Simulation summary

## pristine Ru(0001), reaction HfCp2Me2 → C12H15Hf* + H* (by C-H scission; HfCp2Me2 = bis(cyclopentadienyl)dimethylhafnium) at a full inhibitor layer of acetylacetone (enol) (bound by Hacac → C5H7O2* + ½ H2; 2.5 per nm²), 1.57 nm² supercell, gas pressure 10 Pa
transition-state theory on rev-vdW-DF2//r2SCAN+rVV10 results
remark: not checked against measurements; assumes that the H is carried off; the inhibitors move aside, over an unknown barrier; with estimated vibrations
base-10 logarithm of the per-site net rate in s⁻¹ at 150 °C, assuming no competing reactions: -11.0
base-10 logarithm of the per-site net rate in s⁻¹ at 250 °C, assuming no competing reactions: -9.6
base-10 logarithm of the per-site net rate in s⁻¹ at 350 °C, assuming no competing reactions: -8.6

## Mo(110)-(2×1)-O (0.5 ML, threefold hollow sites), reaction Ru(EtCp)2 → C14H17Ru* + H* (by C-H scission, on the surface's metal atoms; Ru(EtCp)2 = bis(ethylcyclopentadienyl)ruthenium) at a full inhibitor layer of aniline (bound by aniline → C6H6N* + ½ H2; 3.9 per nm²), less one molecule per cell,, 1.82 nm² supercell, gas pressure 10 Pa
transition-state theory on optB88-vdW//r2SCAN+rVV10 results
remark: not checked against measurements; assumes that the H is carried off; with estimated vibrations
base-10 logarithm of the per-site net rate in s⁻¹ at 150 °C, assuming no competing reactions: -7.2
base-10 logarithm of the per-site net rate in s⁻¹ at 250 °C, assuming no competing reactions: -6.0
base-10 logarithm of the per-site net rate in s⁻¹ at 350 °C, assuming no competing reactions: -5.2

## a-Al$_{2}$O$_{3}$ (7.2 OH/nm²), MoO2Cl2 adsorbed on a full inhibitor layer of pinacolborane (bound by HBpin + H* → BC6H12O2* + H2; 2.7 per nm²), less one molecule per cell,, slab cell with a surface area of 1.11 nm²
transition-state theory on ωB97M-V//r2SCAN+rVV10 results
remark: not checked against measurements; one patch of a glass that a learned potential made; the slab has a lower form; with estimated vibrations
Arrhenius activation energy E$_{a}$,des for desorption of the intact molecule, T = 400 °C: 1.56 eV
log10 of the rate coefficient for molecular desorption in s⁻¹ at 250 °C: 3.3
log10 of the rate coefficient for molecular desorption in s⁻¹ at 400 °C: 6.7
log10 of the rate coefficient for molecular desorption in s⁻¹ at 550 °C: 8.8

## a-SiO$_{2}$ (4.1 OH/nm²), reaction [C10H22Si]H* + RuO4 → [C10H22Si]ORuO2(OH)* at a full inhibitor layer of (dimethylamino)dimethyl(octyl)silane (bound by SiMe2(nOct)(NMe2) + H* → SiC10H23* + C2H7N; 2.8 per nm²), less one molecule per cell,, 1.45 nm² supercell, gas pressure 10 Pa
transition-state theory on HSE06-D3(BJ)//r2SCAN+rVV10 results
remark: not checked against measurements; its electronic state is in doubt; one patch of a glass that a learned potential made; the reference layer relaxed to a lower form; the slab has a lower form; with estimated vibrations
base-10 logarithm of the per-site net rate in s⁻¹ at 150 °C, assuming no competing reactions: -4.1
base-10 logarithm of the per-site net rate in s⁻¹ at 250 °C, assuming no competing reactions: -3.1
base-10 logarithm of the per-site net rate in s⁻¹ at 350 °C, assuming no competing reactions: -2.4

## pristine (100) surface of TiN, TiI4 adsorbed on a full inhibitor layer of butanethiol (bound by BuSH → C4H9S* + ½ H2; 5.6 per nm²), less one molecule per cell,, slab cell with a surface area of 1.78 nm²
r2SCAN+rVV10 results
remark: the reference layer relaxed to a lower form
closest I···H contact, I of the molecule to H of an inhibitor: 3.13 Å
net Bader charge of the adsorbed molecule: -0.17 e

## bare Cu(110), reaction MoCl5 → MoCl4* + Cl*, 1.08 nm² cell
optB88-vdW//r2SCAN+rVV10 results
remark: r2SCAN+rVV10 missed its lab check on barriers; the saddle may be that of another motion
activation barrier from the adsorbed state: 0.23 eV
transition-state energy relative to the separated reactants: -3.63 eV

## Si0.5Ge0.5(100), with OH on each dimer's Si and H on its Ge, on alternate sides of the row, reaction O-[C3H9Si]* + MoO2Cl2 → O-MoOCl2(O[C3H9Si])* at a full inhibitor layer of (dimethylamino)trimethylsilane (bound by SiMe3(NMe2) + H* → SiC3H9* + C2H7N; 3.3 per nm²), less one molecule per cell,, 1.22 nm² cell
optB88-vdW//r2SCAN+rVV10 results
remark: not checked against measurements; one random arrangement of the alloy
transition-state energy relative to the separated reactants: 0.80 eV
activation barrier from the adsorbed state: 1.68 eV
energy of the adsorbed products relative to the separated reactants: -0.43 eV

## hydroxylated rutile SnO2(110), with 4.7 terminal OH and 4.7 bridging OH per nm², reaction O-H* + MoF6 → O-MoF5* + HF, 1.29 nm² cell
HSE06-D3(BJ)//r2SCAN+rVV10 results
remark: r2SCAN+rVV10 missed its lab check on barriers; a lower path may exist; a proton moves first, over the path's highest saddle; includes a surface proton's move; other bonds change too; sensitive to the slab's thickness
activation barrier from the adsorbed state: 0.20 eV

## amorphous HfO2 with 6.7 OH per nm², reaction O-H* + SiMe2(nOct)(NMe2) → O-SiMe2(nOct)* + HNMe2 (SiMe2(nOct)(NMe2) = (dimethylamino)dimethyl(octyl)silane), 2.39 nm² cell, gas at 10 Pa
transition-state theory on r2SCAN+rVV10 results
remark: this method missed its lab check on sticking probabilities; a lower path may exist; one patch of a glass that a learned potential made
log10 of the back-reaction rate constant in s⁻¹ at 250 °C: -5.2
log10 γ (γ = reaction probability per collision) at 250 °C: -8.8

## bare W(110), reaction SiH3(NSi2H6) → SiH3* + NSi2H6* at a full inhibitor layer of butanethiol (bound by BuSH → C4H9S* + ½ H2; 6.1 per nm²), less one molecule per cell,, 1.48 nm² cell
rev-vdW-DF2//r2SCAN+rVV10 results
remark: not checked against measurements; other bonds change too; the inhibitors move aside, over an unknown barrier; the reference layer relaxed to a lower form
energy of the adsorbed products relative to the separated reactants: -1.90 eV

## β-Mo$_{2}$N-type W$_{2}$N(001), tetragonal, bare, reaction Ru(EtCp)2 → C14H17Ru* + H* (by C-H scission, with the H going to the surface's N; Ru(EtCp)2 = bis(ethylcyclopentadienyl)ruthenium), slab cell with a surface area of 1.46 nm²
r2SCAN+rVV10 results
remark: not checked against measurements; the slab has a lower form
energy of the adsorbed products relative to the separated reactants: -3.34 eV

## amorphous MoO3 with 4.1 OH per nm² (a model of molybdenum's native oxide), reaction O-H* + Hf(NMe2)4 → O-Hf(NMe2)3* + HNMe2 (Hf(NMe2)4 = tetrakis(dimethylamido)hafnium) at a full inhibitor layer of bis(dimethylamino)dimethylsilane (bound by SiMe2(NMe2)2 + H* → SiC4H12N* + C2H7N; 2.0 per nm²), 1.46 nm² cell, gas at 10 Pa
transition-state theory on rev-vdW-DF2//r2SCAN+rVV10 results
remark: not checked against measurements; one patch of a glass that a learned potential made; with estimated vibrations
activation energy from the local Arrhenius slope for gaseous product desorption at 250 °C: 0.79 eV
log10(k$_{des}$/s⁻¹) of the gaseous product at 250 °C: 11.1

## disordered RuO2 layer on Ru(0001), with 3.8 OH per nm² (a model of ruthenium's native oxide), carrying the product of WF6 → WF5* + F* (with further changes of bonds), H2 adsorbed, 1.57 nm² supercell, gas pressure 10 Pa
transition-state theory on optB88-vdW//r2SCAN+rVV10 results
remark: not checked against measurements; its electronic state is in doubt; one patch of a glass that a learned potential made; the precursor's own reaction is doubtful
log10(θ) at adsorption-desorption equilibrium for the intact molecule, 250 °C, reactions ignored: -7.8

## w-CoO(0001) with a bridging OH density of 5.7 × 10¹⁴ cm⁻² (Co native oxide model), reaction O-H* + Mo(NtBu)2(NMe2)2 → O-Mo(NtBu)(NHtBu)(NMe2)2* (Mo(NtBu)2(NMe2)2 = bis(tert-butylimido)bis(dimethylamido)molybdenum), 1.40 nm² supercell, gas pressure 10 Pa
transition-state theory on HSE06-D3(BJ)//r2SCAN+rVV10 results
remark: r2SCAN+rVV10 missed its lab check on sticking probabilities; with estimated vibrations
log10 of the first-order rate constant for reaction of the adsorbed species, in s⁻¹, at 250 °C: 8.7

## amorphous TiO$_{2}$ with 4.1 OH/nm² after O-H* + Ru(dmpd)2 → O-Ru(dmpd)* + Hdmpd, reaction Ru(dmpd)* + H2 → RuH(dmpd)* + H* (with that H on an atom that held the fragment), 1.46 nm² supercell, gas pressure 10 Pa
transition-state theory on r2SCAN+rVV10 results
remark: not checked against measurements; one patch of a glass that a learned potential made; the precursor's own reaction is doubtful; the product can fall back, so it assumes a further step that takes 1 s
base-10 logarithm of the per-site net rate in s⁻¹ at 150 °C, assuming no competing reactions: -4.4
base-10 logarithm of the per-site net rate in s⁻¹ at 250 °C, assuming no competing reactions: -5.6
base-10 logarithm of the per-site net rate in s⁻¹ at 350 °C, assuming no competing reactions: -6.4
base-10 logarithm of the per-site net rate in s⁻¹ at 450 °C, assuming no competing reactions: -7.0

## amorphous Si3N4 with 4.3 NH2 and 4.3 NH per nm², reaction N-H* + HfCl4 → N-HfCl3* + HCl at a full inhibitor layer of phenol (bound by phenol → C6H5O* + H*; 1.7 per nm²), 1.16 nm² cell
r2SCAN+rVV10 results
remark: one patch of a glass that a learned potential made; the slab has a lower form
QTAIM charge of the reacting H atom at the transition state: 0.34 e
QTAIM charge of the reacting Hf atom at the transition state: 2.52 e
QTAIM charge of the reacting Cl atom at the transition state: -0.35 e